Calculated properties

r²SCAN+rVV10 predicts that a full inhibitor layer of aniline (bound by aniline → C6H6N* + ½ H2) on bare W(110) surface (1.48 nm² slab cell, inhibitor loading 2.0 molecules/nm²) (remark: the full layer's count is a toss-up) has a work function (WF) of 3.20 eV.

RPBE//r²SCAN+rVV10 gives O-precovered Mo(110) (θ_O = 0.5 ML, 2×1, threefold hollows) after F adsorption to a coverage of 21.5 nm⁻² (1.12 nm² slab cell) (remark: a rebuilt layer, which a real surface needn't reach; r2SCAN+rVV10 missed its lab check on level shifts) a surface work function of 6.36 eV and a ΔWF vs. unmodified surface of 1.46 eV.

RPBE on rescaled r²SCAN geometries predicts that a freestanding 0.66 nm (100) film of cobalt monosilicide [#198] (12 atomic layers thick, both Co/Si surface layers 1.32 Å above the subsurface Co/Si layer as cut) (remark: this method missed its lab check on elements' work functions) has a Φ of 4.57 eV.

rev-vdW-DF2 predicts that NH$_2$ adlayer on Si-terminated C54-TiSi$_2$(111) (slab cell with a surface area of 1.36 nm²) (remark: the surface itself rearranges) has a Φ(θ = 2.9 nm⁻²) of 3.50 eV, a q$_{Bader}$ per adsorbate (average, 2.9 nm⁻²) of -0.75 e, a Φ(θ = 5.9 nm⁻²) of 2.78 eV, a q$_{Bader}$ per adsorbate (average, 5.9 nm⁻²) of -0.77 e, a Φ(θ = 10.3 nm⁻²) of 2.35 eV and a q$_{Bader}$ per adsorbate (average, 10.3 nm⁻²) of -0.77 e.